Calculated properties

CaNbBi2O8 (Cmmm), (100) surface, 10.4 Å film
functional: MVS
electronic density of states near the Fermi level (within about 0.2 eV): 0.113 states/eV per atom

D019 Ir3W, cadmium replacing tungsten, 1 in 6
functional: r²SCAN
electronic density of states near the Fermi level (within about 0.4 eV): 0.438 states/eV per atom

Si (C2/m), (110) surface, 10.8 Å film, hydrogen-capped
functional: r2SCAN+rVV10
valence band maximum below the vacuum level: 5.48 eV

orthorhombic Ir11TaNb4 (Amm2, no. 38), close pair
functional: PET-OMat-S (machine-learned potential)
pair interaction energy (negative = attractive): 0.241 eV

orthorhombic ordered Mg0.5Hg0.5Se (Pmn21, no. 31), neutral vacant selenium site (next to 3 Hg and 1 Mg), 32-atom cell
functional: r²SCAN
mean radial displacement of the defect's first coordination shell (positive outward): -0.167 angstrom
largest displacement of a host atom: 0.819 angstrom

Sn6Te4S5 (P1)
functional: OFR2
remark: doubtful: it includes the strain energy of another functional's geometry
alloy formation enthalpy from the R-3m parent compounds Sn2Te3 and Sn2S3: 27.24 meV per atom

Al3PdSr, (100) surface slab, about 13 Å thick
functional: HISS
calculated band gap: 0.00 eV

rhombohedral CoAuS2 (R-3m, no. 166), manganese replacing cobalt, 1 in 7
functional: MN15
calculated largest energy gap near the Fermi level: 2.277 eV
calculated E_LUMO − E_HOMO: 2.277 eV
net spin magnetization integrated over the cell: 4 μB
largest on-site spin moment: 3.768 μB

monoclinic Zr2Hf3CN4 (C2/m, no. 12), neutral vacant hafnium site (site 1 of 2), 30-atom cell
functional: HSE06
electronic density of states near the Fermi level (within about 0.4 eV): 0.194 states/eV per atom

Ti2NbRu6Al3 (P-3m1), (10-10) surface, 7.4 Å film
functional: PBEsol
surface energy per unit area: 2.95 J/m2

monoclinic Al6Sc6SiN11 (Cm, no. 8)
functional: HSE06
calculated largest energy gap near the Fermi level: 0.269 eV
calculated E_LUMO − E_HOMO: 0.000 eV

tetragonal CdRb2Cl2Br2 (I4/mmm, no. 139)
functional: LDA
elastic stiffness c13: 13.51 GPa
elastic stiffness c33: 44.86 GPa
elastic stiffness c44: 3.15 GPa
Poisson's ratio (Hill): 0.353
longitudinal acoustic velocity (polycrystalline average): 3.001 km/s
S-wave velocity of the polycrystalline material: 1.432 km/s

TiPt4S3Se7 (Cm)
functional: rev-vdW-DF2
electronic density of states near the Fermi level (within about 0.4 eV): 0.225 states/eV per atom

LiBaBi (P63/mmc), neutral H interstitial, 24-atom cell
functional: HSE06
calculated largest energy gap near the Fermi level: 1.055 eV
calculated E_LUMO − E_HOMO: 0.000 eV

LaCu2GaSn (P4/nmm)
functional: PBEsol
remark: doubtful
electronic density of states near the Fermi level (within about 0.2 eV): 0.443 states/eV per atom

RbKMg2H6 (P4/mmm), Na substituting for K, 1 in 4
functional: r²SCAN
length of lattice vector a: 4.028 angstrom
c: 8.056 angstrom
average distance from the impurity site to the 12 nearest atoms: 2.793 angstrom
ΔV/V (per-atom volumes): -1.321 %